Computed values

- AlRu, (110) thin film, about 11 Å thick, with Ti for the outermost Al: DFT-PBE average nearest-neighbor distance 2.583 angstrom, z_max − z_min of the atomic positions 8.504 angstrom, distance from a substituted site to the nearest host atom in the film 2.568 angstrom
- ZnSiS3 in R3m, No. 160, freestanding sheet, 3 layers: PBE+D3(BJ) average nearest-neighbor distance 2.305 angstrom, z_max − z_min of the atomic positions 23.86 angstrom, mean layer spacing 8.937 angstrom
- Al4Cu in C2/m, No. 12, (001) surface plane, 11.9 Å film: DFT-PBE average nearest-neighbor distance 2.645 angstrom, slab thickness between the outermost nuclei 10.32 angstrom, minimum nearest-neighbour distance 2.640 angstrom
- cubic Ag2O in Pn-3m, (111) surface, 8.2 Å film: DFT-PBEsol average nearest-neighbor distance 2.045 angstrom, slab thickness between the outermost nuclei 6.749 angstrom, minimum nearest-neighbour distance 2.017 angstrom
- Al4GeO8 in C2/m, (001) surface, 22.7 Å film: DFT-PBEsol average nearest-neighbor distance 1.801 angstrom, slab thickness between the outermost nuclei 21.99 angstrom, minimum nearest-neighbour distance 1.725 angstrom
- GeSiCSn in R3m, No. 160, (11-20) surface plane, 3.7 Å film: DFT-PBEsol average nearest-neighbor distance 2.004 angstrom, slab thickness between the outermost nuclei 2.891 angstrom, minimum nearest-neighbour distance 1.789 angstrom
- dhcp Co, (0001) surface plane, 10.1 Å film: DFT-PBE average nearest-neighbor distance 2.437 angstrom, slab thickness between the outermost nuclei 7.980 angstrom, minimum nearest-neighbour distance 2.424 angstrom
- Ag3O4 in P21/c, No. 14, (010) surface plane, 4.6 Å film: DFT-PBEsol average nearest-neighbor distance 1.985 angstrom, slab thickness between the outermost nuclei 3.046 angstrom, minimum nearest-neighbour distance 1.973 angstrom
- HfOS in P213, No. 198, (001) surface plane, 11.3 Å film: DFT-PBEsol average nearest-neighbor distance 2.167 angstrom, slab thickness between the outermost nuclei 9.818 angstrom
- Zn2SSe in R3m, (11-20) surface, 5.8 Å film: DFT-PBEsol average nearest-neighbor distance 2.301 angstrom, slab thickness between the outermost nuclei 4.325 angstrom, minimum nearest-neighbour distance 2.247 angstrom
- TiZrHfN3 in Imm2, No. 44, (010) surface plane, 6.7 Å film: DFT-PBEsol average nearest-neighbor distance 2.142 angstrom, slab thickness between the outermost nuclei 4.608 angstrom, minimum nearest-neighbour distance 2.023 angstrom